In the lab, Ag2ZnSiS4 (monoclinic, Pc) shows a density of 4.366 g/cm³ (calculated from X-ray cell).
Q: What does r²SCAN give for stannite Ag2ZnSiS4?
A: The density is 4.373 g/cm³, the mean distance to the nearest neighbour is 2.271 Å, the lattice constant a is 5.254 Å, the lattice constant c is 12.03 Å and the mean distance from the Ag site to its 4 nearest neighbours is 2.547 Å.

Q: What does MS0 give for Fe2MnPd in Cmmm (remark: not the ground state; doubtful)?
A: The volume is 13.4 Å³/atom.